In2PbCl2Br2 in P-1 / DD-RSH-CAM / theoretical largest gap near EF 3.059 eV / theoretical HOMO-LUMO gap 3.059 eV
Sr2MgPoO6 in C2/m, neutral Sr vacancy, 30-atom cell / OFR2 / theoretical largest gap near EF 3.210 eV / theoretical HOMO-LUMO gap 0.000 eV
tetragonal MnGa₂O₄ in I4̄, tetragonal, Pb dopant on a Ga site (site 2 of 2), 1 in 10 / HSE06 hybrid DFT / theoretical largest gap near EF 1.560 eV / theoretical HOMO-LUMO gap 1.018 eV / total spin magnetic moment of the cell 24 Bohr magnetons / largest on-site spin moment 4.263 Bohr magnetons
rhombohedral Pb₂AlTaO₆ in R3̄, rhombohedral, Zn dopant on an Al site, 1 in 4 / r2SCAN meta-GGA / theoretical largest gap near EF 3.239 eV / theoretical HOMO-LUMO gap 0.000 eV
β-Ba₂TiO₄, Se dopant on a Ti site, 1 in 4 / M06-2X / theoretical largest gap near EF 6.926 eV / theoretical HOMO-LUMO gap 6.926 eV
tetragonal Ca₂TeF₂ in I4/mmm, tetragonal, La dopant on a Ca site, 1 in 10 / r2SCAN meta-GGA / theoretical largest gap near EF 1.712 eV / theoretical HOMO-LUMO gap 0.618 eV
SnTaNbO6 in Cm, neutral O vacancy (site 6 of 6), 27-atom cell / DFT (PBEsol) (remark: doubtful) / theoretical largest gap near EF 0.661 eV
tetragonal Ba₂AuInO₄ in P4/mmm, tetragonal / HSE06 hybrid DFT / theoretical largest gap near EF 2.783 eV / theoretical HOMO-LUMO gap 2.783 eV